DFT (PBEsol) run on PbSnS₂ (R3̄m), ε_biax = +0.5% in the (0001) plane finished: theoretical bandgap energy = 0.00 eV; vs observed: unstrained PbSnS2 (Pnma): optical gap 1.05 eV
DFT (PBEsol) run on Pb₂GeS₂Se (I4/mmm), using the Pb₂SnS₂Se cell parameters finished: theoretical bandgap energy = 0.41 eV
r2SCAN meta-GGA run on TaRu₃Ge₂ (P4/mmm), [001] axis strained uniaxially by -0.8% finished: theoretical bandgap energy = 0.00 eV
DFT (PBEsol) run on ordered Hf₀.₅Ti₀.₅O₂ (I4₁md), [001] axis strained uniaxially by +2.4% finished: theoretical bandgap energy = 2.35 eV; vs observed: Hf0.5Ti0.5O2 (orthorhombic, Pbcn): optical gap 3.42 eV (film, annealed, indirect allowed transition, XPS Hf:Ti 0.38:0.62, optical absorption)